DFT results

## 4H-SiC, Ni substituting for Si, 4H polytype, charge -2, spin 1, on the hexagonal site of Si, about C3v symmetry, nucleus: Si with 4 C at 1.83 to 1.91 Å, 3.06 Å from the atom with the most spin, mean of 6 alike
HSE06 results
remark: the isotropic part lacks core polarization
smallest-magnitude principal value of the ²⁹Si hyperfine tensor: 0.12 MHz
median-magnitude eigenvalue of A(²⁹Si): -0.59 MHz
largest-magnitude principal value of the ²⁹Si hyperfine tensor: -0.95 MHz

## α-quartz SiO2, O–C complex (O(i)–C(Si)), charge +1, spin 1/2, about C1 symmetry, nucleus: Si with 4 O at 1.60 to 1.61 Å, 3.51 Å from the atom with the most spin
HSE06 results
remark: the isotropic part lacks core polarization
smallest-magnitude principal value of the ²⁹Si hyperfine tensor: -0.38 MHz
median-magnitude eigenvalue of A(²⁹Si): 0.57 MHz
largest-magnitude principal value of the ²⁹Si hyperfine tensor: 0.64 MHz

## beta-Si3N4, O–vacancy complex (O(i)–V(Si)), charge +3, spin 1/2, about C1 symmetry, nucleus: Si with 4 N at 1.71 to 1.89 Å, 2.91 Å from the atom with the most spin
HSE06 results
remark: the isotropic part lacks core polarization
smallest-magnitude principal value of the ²⁹Si hyperfine tensor: -6.86 MHz
median-magnitude eigenvalue of A(²⁹Si): -7.61 MHz
largest-magnitude principal value of the ²⁹Si hyperfine tensor: -13.8 MHz

## zinc blende Si0.5Ge0.5, vacancy–vacancy complex (V(Si)–V(Ge)), an ordered alloy, charge -1, spin 1/2, about C1 symmetry, nucleus: Si with 3 Ge at 2.41 to 2.50 Å, 4.42 Å from the atom with the most spin
HSE06 results
remark: the ground state is unsure; sensitive to the k-mesh; rough, as it's sensitive to the k-mesh; the isotropic part lacks core polarization
smallest-magnitude principal value of the ²⁹Si hyperfine tensor: -84.5 MHz
median-magnitude eigenvalue of A(²⁹Si): -84.9 MHz
largest-magnitude principal value of the ²⁹Si hyperfine tensor: -99.3 MHz

## diamond cubic Si, substitutional Ta atom, charge -1, spin 1, about Td symmetry, nucleus: Si with 4 Si at 2.36 Å, 8.05 Å from the atom with the most spin, mean of 24 alike
HSE06 results
remark: the isotropic part lacks core polarization
smallest-magnitude principal value of the ²⁹Si hyperfine tensor: -0.81 MHz
median-magnitude eigenvalue of A(²⁹Si): -0.86 MHz
largest-magnitude principal value of the ²⁹Si hyperfine tensor: -0.93 MHz